crystal  space group  case  functional  remark  result
amorphous SiO2  -  one H2O molecule  transition-state theory on PBE0-D3(BJ) on r²SCAN+rVV10 geometries  the same calculation in r2SCAN+rVV10 missed its lab check on average over such films; a learned potential made the glass; may hold only below about 10^5 Pa; uncertain by an order of magnitude or more; a real film may be far more permeable; in some cells what the saddle joins is unconfirmed, or the barrier is only a lower bound for its path, or the gas only turns or shifts at the saddle, or one of the path's saddles is unconfirmed, so the barrier may be too low, or the top is approximate, as no saddle converged, or a lower path may be missing  lg P at 25 °C (permeability P in mol/(m·s·Pa), dilute permeant, median over 5 cells) -20.3
Si–C bond scission by water in the low-k SiOCH cluster model Si(OH)₂F–CH₃ under aqueous conditions  -  adduct-free direct route in pure H₂O, 3 explicit waters in addition to the reactants  ωB97M-V/C-PCM//B3LYP-D4  this method missed its lab check  largest free energy barrier at 25 °C measured from the reactants or any preceding minimum 190.6 kJ/mol; log10 k (Eyring, per bond, k in s⁻¹, 25 °C, pure water) -20.6
an isolated pair of neutral H and K atoms  -  lowest electronic state found, relative to the separate atoms  scalar-relativistic CCSD(T)  not checked against measurements  interatomic potential at 0.7 Å 26.95 eV; interatomic potential at 0.8 Å 17.93 eV; interatomic potential at 0.9 Å 12.42 eV; interatomic potential at 1 Å 8.652 eV; interatomic potential at 1.1 Å 5.963 eV; interatomic potential at 1.2 Å 3.950 eV
a-InGaZnO (In:Ga:Zn = 5:1:3)  -  In atom (bonded to 5 O; 2.36 Å from the defect) at an O vacancy (charge +2; the missing O was bonded to 2 In and 2 Zn; nearest metals In at 2.4 Å, Zn at 2.5 Å, Zn at 2.5 Å, In at 2.7 Å and Zn at 3.0 Å)  HSE06 on r²SCAN geometries  such values missed their lab check, which had only other elements; a learned potential made the glass  ¹¹⁵In NQCC (C_Q) 254 MHz
freestanding (001)-oriented monoclinic HfO₂ (P21/c) thin film with a thickness of 4 cation layers  -  2 O replaced by 2 F apiece on each surface per 26 Å² cell  one-shot HSE06 on r²SCAN+rVV10 orbitals and geometries  this method missed its lab check; the k-mesh can miss a band edge  ionization energy (IE) from the bulk VBM to the mean vacuum level of the two faces 10.24 eV
SiH3Cl adsorbed on Ir(111), with a quarter layer of O in fcc hollows (2×2)  -  coverage 0.98 per nm², reacted: split into SiCl (on Ir and O), 2 × H (on Ir) and OH (with O from the surface, unbound), 3 Si-H bonds opened  rev-vdW-DF2  not checked against measurements; other products may be lower  ΔE_ads, reactive, from the gas phase (exothermic < 0) -3.99 eV
OH-terminated wz-CoO(0001), 5.7 bridge-bonded OH per nm², a model for cobalt's native oxide  -  reaction MoO2Cl2 → MoO2Cl* + Cl* at a full inhibitor layer of acetic acid (bound by AcOH + OH* → C2H3O2* + H2O; 5.7 per nm²), in-plane cell area 1.40 nm², pressure of the gas 10 Pa  transition-state theory on optB88-vdW//r²SCAN+rVV10  not checked against measurements; from a constrained structure, not a true saddle; its electronic state is in doubt; other bonds change too; the product can fall back, so it assumes a further step that takes 1 s; this method nearly closes the oxide's gap; with estimated vibrations  log10(net TOF / s⁻¹) at 250 °C, without competing reactions -18.1; log10(net TOF / s⁻¹) at 400 °C, without competing reactions -16.9; log10(net TOF / s⁻¹) at 550 °C, without competing reactions -16.2
adsorbate-free W (110) facet  -  surface W atom (bonded to 2 H and 10 W; level with the adsorbate-free surface's top heavy atom) beside the adsorbed product of the step H2 → H* + H* (H2 dissociates at a bond to H), adsorbed at a surface density of 0.88 × 10¹⁴ per cm²  r²SCAN ΔSCF on r²SCAN+rVV10 geometries  its lab check passed, but had no case like this; the product may have lower forms  Fermi-referenced W 4f7/2 XPS binding energy calibrated to a single measured peak 31.26 eV; W 4f7/2 relative binding energy (substrate line set to zero) -0.14 eV; initial-state component of the W 4f7/2 binding energy shift with respect to the substrate line -0.03 eV; W 4f7/2 XPS shift due to final-state effects, measured from the substrate's own peak -0.11 eV
SiO₂ (amorphous, Si:OH = 6:1, model formula Si₃₆O₇₅H₆)  -  reaction Si-OH + H2O → Si-OH + H2O of one molecule with one Si-OH bond, one typical bond, r(Si–O) = 1.6 Å, CN(attacked Si) = 4 O, CN(leaving O) = 1 H + 1 Si, θ at O = 126° relative to the bond  PBE0-D3(BJ) on r²SCAN+rVV10 geometries  not checked against measurements; the glass is a bond-switching model; other bonds change too  energy of the pre-reaction complex relative to the gas-phase molecule and the bare glass 0.11 eV
wurtzite GaN with Zn on 16.7% of the cation sites and Zr on 16.7% of the cation sites  -  stress-free, one quasi-random Ga32Zn8Zr8N48 cell  HSE06  not checked against measurements  lattice parameter a 3.276 angstrom; lattice constant c 5.220 angstrom
the gas-phase abstraction Ru(CH2CHCHCH2)(PhEt) + CH3 → Ru(cyclo[C(CH2CH2)CHCHCHCHCH])(CH2CHCHCH2) + CH4  -  PhEt: ethylbenzene  transition-state theory with Eckart tunneling on PW6B95-D3(BJ)//ωB97X-D3(BJ)  not checked against measurements  common logarithm of the high-pressure limiting rate coefficient in cm³ molecule⁻¹ s⁻¹ at 100 °C -19.1; common logarithm of the high-pressure limiting rate coefficient in cm³ molecule⁻¹ s⁻¹ at 200 °C -18.2; common logarithm of the high-pressure limiting rate coefficient in cm³ molecule⁻¹ s⁻¹ at 300 °C -17.4; common logarithm of the high-pressure limiting rate coefficient in cm³ molecule⁻¹ s⁻¹ at 400 °C -16.8
wurtzite gallium(III) nitride  -  substitutional aluminum impurity at the gallium site paired with a gallium vacancy, charge 0, spin 3/2, about Cs symmetry, nucleus: N with 3 Ga at 1.92 to 1.93 Å, with the most spin, mean of 2 alike  r²SCAN on HSE06 geometries  -  CQ(¹⁴N) 2.97 MHz; spin-up minus spin-down electron count in the atom's Voronoi cell 0.681 electrons
diamond cubic silicon  Fd-3m  interstitial carbon atom paired with an interstitial fluorine atom, charge -1, Cs symmetry, local vibrational mode: the 3rd highest of 3 found about its light atoms, mainly a stretch of Si-F  RPBE at r²SCAN's lattice  further local modes may be missing  harmonic vibrational frequency (64-site supercell, single k-point) 646 cm^-1
Cl substituting for Ni at the coincidence interface of NiAl(110) with bcc Ta(110)  -  one solute atom per 0.70 nm², matched at 2:3 surface cells, rotated by 0°, Ta strained by 0.1% and 0.1%  RPBE  not checked against measurements; an idealized interface, with no sites tried inside the Ta; the solute relaxes over 1 Å off that site  segregation energy at the most stable site, relative to a substitutional site in bulk NiAl (negative = favorable segregation) -1.48 eV
step in which adsorbed Al(CH₃)₂Cl₂ and adsorbed RuCl₃ react to give adsorbed Ru(CH₃)Cl₃ and adsorbed Al(CH₃)Cl₂ on Al-terminated RuAl(100)  -  -  rev-vdW-DF2  this method puts whole depositions too far uphill; a bond is so stretched that an adsorbate may be little more than its pieces  reaction energy relative to isolated adsorbed species, without coadsorbate interactions -0.42 eV
2H-tungsten diselenide  -  substitutional tin impurity at the selenium site  DD-RSH-CAM  a charge may not be stable  q_max (stable charge states) 1 e